DFT results

[HSE] AlN, nearest-neighbor H(i)–V(N) pair (remark: the atom fills the vacancy): transition level above valence band (+2/0) = 3.18 eV, transition level below conduction band (+2/0) = 2.42 eV